{"compound": "SrCdSn2O6", "space_group": "R3", "method": "PBEsol+D3(BJ)", "direction-averaged optical dielectric constant": 4.388, "long-wavelength index of refraction (isotropic average)": 2.095, "birefringence (n_e − n_o)": -0.053}
{"compound": "BaP2S8Ti", "space_group": "No. 147", "system": "biaxially strained by +4.5% in the (0001) plane", "method": "r2SCAN meta-GGA", "remark": "doubtful", "direction-averaged optical dielectric constant": 8.629, "long-wavelength index of refraction (isotropic average)": 2.938}
{"compound": "AsCl2F2Rb", "space_group": "No. 5", "method": "r2SCAN meta-GGA", "direction-averaged optical dielectric constant": 2.363, "long-wavelength index of refraction (isotropic average)": 1.537}
{"compound": "Ag2LuBiTe4", "space_group": "P2/m", "method": "HLE16", "remark": "doubtful", "direction-averaged optical dielectric constant": 13.01, "long-wavelength index of refraction (isotropic average)": 3.607}
{"compound": "ordered Mg0.5Hg0.25Zn0.25Te0.5Se0.5", "space_group": "No. 25", "method": "r2SCAN+D3(BJ)", "direction-averaged optical dielectric constant": 6.571, "long-wavelength index of refraction (isotropic average)": 2.563}
{"compound": "AgI3Na2", "space_group": "No. 71", "method": "DFT (PBEsol)", "direction-averaged optical dielectric constant": 4.614, "long-wavelength index of refraction (isotropic average)": 2.148}
{"compound": "RbScSe2", "space_group": "No. 166", "method": "DFT (PBEsol)", "direction-averaged optical dielectric constant": 6.708, "long-wavelength index of refraction (isotropic average)": 2.590}
{"compound": "AlCdGaSTe3", "space_group": "No. 1", "method": "DFT (PBEsol)", "direction-averaged optical dielectric constant": 8.509, "long-wavelength index of refraction (isotropic average)": 2.917}
{"compound": "CaMgSe2", "space_group": "No. 12", "method": "r2SCAN meta-GGA", "direction-averaged optical dielectric constant": 4.411, "long-wavelength index of refraction (isotropic average)": 2.100}
{"compound": "HInPRb", "space_group": "No. 186", "method": "DFT (PBEsol)", "remark": "doubtful", "direction-averaged optical dielectric constant": 6.713, "long-wavelength index of refraction (isotropic average)": 2.591}
{"compound": "Ag2Bi2F4SSe", "space_group": "No. 38", "method": "DFT (PBEsol)", "direction-averaged optical dielectric constant": 5.595, "long-wavelength index of refraction (isotropic average)": 2.365}
{"compound": "ordered Si2.25Ge0.75N4", "space_group": "No. 1", "method": "r2SCAN meta-GGA", "direction-averaged optical dielectric constant": 4.195, "long-wavelength index of refraction (isotropic average)": 2.048}